DFT results

Within r²SCAN, tetragonal KAg$_{2}$SbSe$_{4}$ [I-42m, #121] (biaxial ε$_{∥}$ = -1%, (100) plane) is found to have a V/N of 29.5 Å3/atom.

Zn2Si2AsP3 [C2] was studied in r²SCAN, where its V/N equals 19.5 Å3/atom.